formula & system & method & remark & result \\
\hline
CH3C(CH)CHC(CH)CH3* + O* -> CH3C(C)CHC(CH)CH3* + OH* on Ru (10-15) & - & harmonic transition-state theory on rev-vdW-DF2 & this method missed its lab check on barriers & lg(k_f/s⁻¹) at 200 °C, site-normalised, unit coverages 4.1; lg(k_f/s⁻¹) at 300 °C, site-normalised, unit coverages 5.7; lg(k_f/s⁻¹) at 400 °C, site-normalised, unit coverages 6.8; base-10 logarithm of the per-site reverse rate constant in s⁻¹ at 300 °C and unit coverages 1.1 \\
MoCl5* → MoCl4* + Cl* on Mo(110) already carrying 5.3 × 10¹⁴ NH/cm² & 1.12 nm² of surface per periodic cell & harmonic transition-state theory on RPBE//rev-vdW-DF2 & the layer rearranges into a higher form than its reference, and a lower one may exist; an adsorbed state may be short-lived; it may split as it lands; may be too fast, as any rise to the separated fragments isn't counted; further bonds break past the saddle & log10(k_1/s⁻¹), forward step, T = 200 °C 11.4; log10(k_1/s⁻¹), forward step, T = 300 °C 11.6; log10(k_1/s⁻¹), forward step, T = 400 °C 11.8 \\